First-principles data

AM05 gives a neutral Co vacancy (site 1 of 2) in TiMoCo6 (P-6m2) (24-atom cell, from the pure elements) (remark: doubtful: it includes the strain energy of another functional's geometry) a ΔEf of 2.35 eV.

r2SCAN predicts that the neutral carbon interstitial (C(i)) in monoclinic Nb3Ta2HfN6 (Pm) (24-atom supercell, elemental reference states) has a ΔEf of 4.62 eV.

PBE predicts that a neutral Na vacancy in Na3SbO3 (I-43m) (28-atom cell, from the pure elements) (remark: doubtful: it includes the strain energy of another functional's geometry) has a ΔEf of 3.37 eV.

r²SCAN+rVV10 gives a neutral molybdenum-site vacancy (v(Mo)) (13-fold site) in monoclinic Mo8V2Ge3Si3 (C2) (32-atom supercell, elemental reference states) (remark: doubtful: it includes the strain energy of another functional's geometry) a ΔEf of 1.81 eV.

vdW-DF-cx gives a neutral selenium self-interstitial (Se(i)) in trigonal SnTaZrSe6 (P3m1) (36-atom supercell, elemental reference states) (remark: doubtful: it includes the strain energy of another functional's geometry) a ΔEf of 2.27 eV.

r2SCAN gives a neutral nitrogen-site vacancy (VN) (next to 2 Hf, 2 Ti and 2 Zr) in monoclinic Ti2ZrHf2N5 (C2/m) (30-atom supercell, elemental reference states) a ΔEf of 3.42 eV.

PBE gives a neutral arsenic-site vacancy (VAs) (site 1 of 5) in trigonal Al2Ga4As5Sb (P3m1) (36-atom supercell, elemental reference states) a ΔEf of 3.08 eV.

optB88-vdW gives the neutral lithium interstitial (Li(i)) in 2H-tungsten diselenide (+1% biaxial (0001) strain, 24-atom supercell, Se-rich conditions) (remark: doubtful: it includes the strain energy of another functional's geometry) a ΔEf of 0.24 eV.

BLYP predicts that a neutral silicon-site vacancy (VSi) in hexagonal pentatantalum trisilicide (P6_3/mcm) (Ta-rich environment, 32 atoms per supercell) (remark: doubtful: it includes the strain energy of another functional's geometry) has a ΔEf of 1.42 eV.

PET-OMat-S (machine-learned potential) gives a neutral indium antisite on the scandium site (InSc) in cubic InSc3N4 (Pm-3m) (32-atom supercell, elemental reference states) a ΔEf of 4.46 eV.

r2SCAN predicts that a neutral antimony antisite on the gallium site (SbGa) (site 1 of 3) in trigonal Ga3In3As5Sb (P3m1) (48-atom supercell, elemental reference states) (remark: doubtful) has a ΔEf of 1.91 eV.

PBEsol predicts that a neutral sulfur-site vacancy (VS) (site 1 of 2) in monoclinic Cd3SSe2 (Cm) (36-atom supercell, elemental reference states) has a ΔEf of 2.77 eV.